Calculated properties

Q: What does DFT (r2SCAN) give for a Si vacancy with added 3 H near the interface of SiO2 on the polar faces of 4H-SiC (4H-SiC(0001) Si-face/SiO2, interface no. 1, 3.2 Å on the semiconductor side) (remark: one site in one model; not checked against measurements)?
A: The binding energy (positive if bound) relative to 3 separate atoms of interstitial H 7.0 Å into the 4H-SiC (Fermi level at mid-gap of 4H-SiC) is 12.08 eV and the binding energy (positive if bound) relative to 3 separate atoms of interstitial H 7.0 Å into the 4H-SiC (Fermi level at the CBM of 4H-SiC) is 7.63 eV.